Calculated properties

Compound & System & Functional & Mean density of states in a window of roughly ±0.2 eV centred on E$_{F}$ [states/eV per atom] \\
\hline
dhcp aluminum & (0001) face, 16.5 Å thick layer & r²SCAN & 0.399 \\